r²SCAN+rVV10 gives ZnSeO3 (Pnma, #62) a self-trapping energy of the hole polaron of 0.42 eV and a self-trapped hole level depth of 1.26 eV.
r²SCAN gives Ca43Sc6Al17 (P1) an E_f of -0.14 eV atom⁻¹.
r²SCAN gives Ni3Ta7O20 (Cmmm) (remark: the magnetic order is undecided) a maximum local moment m_max of 1.63 Bohr magnetons, a magnetization of 0.03 T and an E(lowest non-FM order) − E(FM) of -3 meV per magnetic atom.
r²SCAN gives the vanadium copper silicide VCuSi (P4/nmm, #129) an E_f of -0.32 eV atom⁻¹.